DFT results

gas-phase conversion of GeHF₃ to GeF₄ via protonolysis by HF with release of H₂ / ωB97X-D3(BJ) / Ge-F distance (new bond in the first product) 1.70 Å / Ge-F Mayer bond order (new bond in the first product) 1.07 / Hirshfeld charge on the Ge in the first product 0.77 e / H-H distance (new bond in the second product) 0.76 Å / H-H Mayer bond order (new bond in the second product) 1.00